Computed values

r2SCAN+rVV10 shifted to the HSE06 gap gives C3H8N2O (space group P21/c) a direct absorption onset at α = 1 μm⁻¹ of 6.55 eV, a calculated blueshift of the absorption onset from the bandgap of 0.06 eV, a direct absorption onset at α = 10 μm⁻¹ of 6.80 eV, a direct absorption coefficient at 589 nm of 0.00 per μm and an ideal solar cell efficiency for a 0.5 μm thick absorber with direct absorption only of 0.0 %.